Calculated properties

Within HISS + one-dimensional multiphonon theory with HSE06 coupling, a complex of a substitutional carbon impurity and nitrogen in an interstitial position in diamond cubic Si (space group Fd-3m) (net spin 1 μB at charge 0 and 0 μB at charge -1) (remark: such values missed their lab check badly, and real capture can be far faster) is found to have a direct multiphonon capture cross-section at 300 K (electron capture at charge 0) of 1.7e-14 cm².